Simulation summary

According to r²SCAN+rVV10, orthorhombic CrIr₂O₇ in C222₁, orthorhombic has a largest atomic magnetic moment of 2.03 μB, a saturation magnetic polarisation J_s of 0.30 T, an absolute value of the spin polarization at E_F of 57 % and an energy by which FM order is favored over the best competing order of 7 meV per magnetic atom. According to DFT-r2SCAN, orthorhombic HfTi₂Cr₃Ge₃ in Amm2, orthorhombic has a largest atomic magnetic moment of 2.47 μB, a saturation magnetic polarisation J_s of 0.46 T, an absolute value of the spin polarization at E_F of 9 % and an energy by which FM order is favored over the best competing order of 130 meV per magnetic atom. At the DFT-r2SCAN level, monoclinic LuScMn₂Si₂ in P2₁/c, monoclinic shows a largest atomic magnetic moment of 3.45 μB, a saturation magnetic polarisation J_s of 0.00 T, an absolute value of the spin polarization at E_F of 0.00 % and an energy by which FM order is favored over the best competing order of -123 meV per magnetic atom. At the DFT-r2SCAN level, cubic Li₃Mn₈Al₅ in Pm3̄m, cubic shows a largest atomic magnetic moment of 3.66 μB, a saturation magnetic polarisation J_s of 0.00 T, an absolute value of the spin polarization at E_F of 0.00 % and an energy by which FM order is favored over the best competing order of -9 meV per magnetic atom. According to HSE06+D3, AuF4 in Fdd2 has a largest atomic magnetic moment of 0.39 μB, a saturation magnetic polarisation J_s of 0.00 T and an energy by which FM order is favored over the best competing order of -8 meV per magnetic atom. According to DFT-r2SCAN, orthorhombic V₈Mn₁₂C₅ in Pmmm, orthorhombic (remark: the magnetic order is undecided) has a largest atomic magnetic moment of 3.79 μB, a saturation magnetic polarisation J_s of 0.28 T and an absolute value of the spin polarization at E_F of 7 %. At the DFT-r2SCAN level, MoSi2-type FeAl₂ shows a largest atomic magnetic moment of 0.91 μB, a saturation magnetic polarisation J_s of 0.00 T, an absolute value of the spin polarization at E_F of 0.00 % and an energy by which FM order is favored over the best competing order of -18 meV per magnetic atom. According to r²SCAN+rVV10, trigonal Cr₂SnTe₅ in P3m1, trigonal (remark: the magnetic order is undecided) has a largest atomic magnetic moment of 3.29 μB, a saturation magnetic polarisation J_s of 0.32 T, an absolute value of the spin polarization at E_F of 37 % and an energy by which FM order is favored over the best competing order of 0.0 meV per magnetic atom. At the DFT-r2SCAN level, tetragonal FeGaGe₂ in P4/nmm, tetragonal shows a largest atomic magnetic moment of 2.13 μB, a saturation magnetic polarisation J_s of 0.00 T, an absolute value of the spin polarization at E_F of 0.00 % and an energy by which FM order is favored over the best competing order of -28 meV per magnetic atom. According to r²SCAN+U, triclinic Cs₄BiCu₆SbF₂₂ in P1, triclinic (remark: the magnetic order is undecided) has a largest atomic magnetic moment of 0.82 μB, a saturation magnetic polarisation J_s of 0.04 T and an energy by which FM order is favored over the best competing order of -15 meV per magnetic atom. At the DFT-r2SCAN level, tetragonal Mn₄Ge in I4/m, tetragonal shows a largest atomic magnetic moment of 3.56 μB, a saturation magnetic polarisation J_s of 0.00 T, an absolute value of the spin polarization at E_F of 0.00 % and an energy by which FM order is favored over the best competing order of -187.8 meV per magnetic atom. According to DFT-r2SCAN, Cd3Cr8GeS16 in P-4m2 has a largest atomic magnetic moment of 2.82 μB, a saturation magnetic polarisation J_s of 0.51 T and an energy by which FM order is favored over the best competing order of 13 meV per magnetic atom.